## CHNH* → CNH* + H* on the Sc/Si-terminated ScSi(010) surface (lattice constants c < a < b)
optB88-vdW//rev-vdW-DF2 results
remark: not checked against measurements
energy of reaction with all species adsorbed separately: -0.05 eV

## C2H5* → CH3CH* + H* on Cu(111)
RPBE//rev-vdW-DF2 results
remark: not checked against measurements
energy of reaction with all species adsorbed separately: 0.73 eV

## H-terminated Si(100)-(2×1), one H per surface dimer atom, reaction Si-H* + aniline → Si-NHPh* + H2, 1.18 nm² periodic slab model
ωB97M-V//r²SCAN+rVV10 results
remark: not checked against measurements
ΔE, separated reactants → adsorbed products: -0.47 eV
overall reaction energy, separated reactants to separated products: -0.38 eV
energy required to desorb the gaseous product: 0.09 eV

## a-HfO2 with a surface OH coverage of 6.7 per nm², reaction C5H13O2Si* + H2 → C5H14O2Si + H* at a full inhibitor layer of trimethoxy(propyl)silane (bound by Si(nPr)(OMe)3 + H* → SiC5H13O2* + CH4O; 2.5 per nm²), 1.19 nm² periodic slab model
ωB97M-V//r²SCAN+rVV10 results
remark: r2SCAN+rVV10 missed its lab check on layers' densities and losses; one patch of a glass that a learned potential made; the reference surface relaxed to a lower form
ΔE, separated reactants → adsorbed products: 1.65 eV
overall reaction energy, separated reactants to separated products: 2.40 eV
energy required to desorb the gaseous product: 0.75 eV

## amorphous SiO2 with 4.1 OH per nm², reaction O-[C4H12NSi]* + HfCp(OMe)3 → O-Hf(C5H5)(OMe)2* + [C4H12NSi]OMe (HfCp(OMe)3 = (cyclopentadienyl)trimethoxohafnium) at a full inhibitor layer of bis(dimethylamino)dimethylsilane (bound by SiMe2(NMe2)2 + H* → SiC4H12N* + C2H7N; 2.1 per nm²), 1.45 nm² cell
optB88-vdW//r²SCAN+rVV10 results
remark: not checked against measurements; one patch of a glass that a learned potential made; the separated products may be too high; the slab has a lower form
overall reaction energy, separated reactants to separated products: -0.05 eV

## amorphous Si3N4 terminated with 4.3 F atoms and 4.3 NH groups per nm², etch step (*N)2SiF2 + HF(g) + H2O(g) → (*N)SiF3 + *NH + H2O(g) (HF breaking the Si-N back bond, with H2O as the proton's relay; once the site has reacted with 1 HF), Si site with initial bond lengths Si-F 1.58, 1.58 Å and Si-N 1.72, 1.74 Å, breaking the 1.72 Å bond, 1.16 nm² cell
HSE06-D3(BJ)//r²SCAN+rVV10 results
remark: not checked against measurements; its edge-sharing tetrahedra may be unusually reactive; one patch of a glass that a learned potential made; one site of one small amorphous model; the surface is metastable, as it has a lower form
overall reaction energy (isolated reactants to isolated products): -0.93 eV
reaction energy from separated reactants to adsorbed products: -1.38 eV

## SiN(CH3)2* dissociation to N(CH3)2* + Si* at the Si-terminated Mo5Si3(110) surface
r²SCAN+rVV10//rev-vdW-DF2 results
remark: not checked against measurements
energy of reaction with all species adsorbed separately: 0.10 eV

## the reaction SiClF3* → SiClF2* + F* on Si-terminated TaSi2(10-12)
rev-vdW-DF2 results
remark: not checked against measurements
energy of reaction with all species adsorbed separately: -0.33 eV

## bare (100) face of TiN, reaction HfCl4 → HfCl3* + Cl* at a full inhibitor layer of pyridine (bound by pyridine → C5H4N* + ½ H2; 4.5 per nm²), less one molecule per cell,, 1.78 nm² periodic slab model
optB88-vdW//r²SCAN+rVV10 results
remark: not checked against measurements; other bonds change too
ΔE, separated reactants → adsorbed products: -0.74 eV

## CH3C(C)CHC(C)CH3* → CH3C(C)CHC(C)CH2* + H* on Ru(0001)
RPBE//rev-vdW-DF2 results
remark: not checked against measurements
energy of reaction with all species adsorbed separately: 0.34 eV

## MoOI2* → MoI2* + O* on Mo(110)
r²SCAN+rVV10//rev-vdW-DF2 results
remark: this method puts whole depositions too far uphill; a bond is so stretched that an adsorbate may be little more than its pieces
energy of reaction with all species adsorbed separately: -0.52 eV

## dissociation step *CHCHCCHCHC → *CCHCHC + *C2H2 on the (110) facet of W
RPBE//rev-vdW-DF2 results
remark: not checked against measurements
energy of reaction with all species adsorbed separately: -1.24 eV

## reaction Ni(dmap)2* → Ni(dmap)* + dmap* on Si-terminated NiSi2(111), dmap: 1-dimethylamino-2-propoxide
r²SCAN+rVV10//rev-vdW-DF2 results
remark: this method puts whole depositions too far uphill
energy of reaction with all species adsorbed separately: -3.60 eV

## the reaction C2H2* → CHC* + H* on Si-terminated MnP-type RhSi(011) (axes b < a < c)
rev-vdW-DF2 results
remark: not checked against measurements
energy of reaction with all species adsorbed separately: 0.72 eV

## NCCN* → CCN* + N* on Rh(111)
optB88-vdW//rev-vdW-DF2 results
remark: not checked against measurements
energy of reaction with all species adsorbed separately: -0.96 eV

## decomposition of adsorbed COOH to adsorbed CO and adsorbed OH on Al/Ni-terminated NiAl(110)
rev-vdW-DF2 results
remark: not checked against measurements
energy of reaction with all species adsorbed separately: -0.62 eV